DFT results

1. regular Si atom (as a self-trapping site) near the interface of HfO2/nitrided SiO2 on Si(001), 2.3 Å into the amorphous SiO2 from interface 1, the upper (001) face of Si against SiO2, at a site bonded to 4 O, Fermi level at the VBM of Si: HSE (remark: one site in one model; not checked against measurements) formation energy relative to the as-built neutral site at charge 0 0.00 eV
2. a regular Si atom (as a self-trapping site) near the interface of SiO2 on Si(001) (model 3), 4.1 Å into the amorphous SiO2 from interface 2, at a site bonded to 4 O, Fermi level at the VBM of Si: HSE (remark: one site in one model; not checked against measurements) formation energy relative to the as-built neutral site at charge 0 0.00 eV